With r2SCAN+rVV10, we obtain for the etch step (*N)2Si(OH)2 + H2O(g) + H2O(g) → (*N)Si(OH)3 + *NH + H2O(g) (H2O breaking the Si-N back bond, with a second H2O as the proton's relay; once the site has reacted with 1 H2O; the site also has a dative bond to *NH2) on β-Si3N4(0001) with surface group densities of 6.0 nm⁻² for NH2 and 6.0 nm⁻² for NH (1.50 nm² surface cell) (remark: includes the relief of any strain from the step before; other bonds change too) a zero-point vibrational energy (ZPVE) correction to the reaction energy, with reactants and products at infinite separation of 0.06 eV. Calculations on the reaction AlMe3 → AlMe2* + Me* (dissociative adsorption) on bare siloxane-terminated α-quartz SiO2(0001) (1.44 nm² supercell) with r2SCAN+rVV10 (remark: another bond may react more easily; may be largely strain) yield a ZPE contribution to the product energy relative to the separated reactants of 0.14 eV. With r2SCAN+rVV10, we obtain for the reaction O-H* + WF6 → O-WF5* + HF (first ligand exchange) on hydroxylated monoclinic HfO2(-111), with 2.3 terminal OH and 2.3 bridging OH per nm² (1.31 nm² cell) (remark: a surface atom is also pulled from its site; other bonds change too) a ZPE contribution to the overall reaction energy, with reactants and products both at infinite separation of -0.05 eV. With r2SCAN+rVV10, we obtain for the etch step Cl(g) → Cl (on the site's own Si), with the surface's Si-Si and Si-Si (the named bond) parted, and Si-Cl formed (the first reaction of Cl• near the Si-Si back bond of (*Si)2SiCl2; once the site has reacted with 1 Cl2) on Si(111), with one Cl on each top Si atom (1.15 nm² cell) (remark: an adsorbed atom starts beneath the surface; includes the strain of a crowded layer; its electronic state is in doubt; without the halogen atom's spin-orbit coupling) a ΔE_ZPE for the reaction, from isolated reactants to product of 0.00 eV.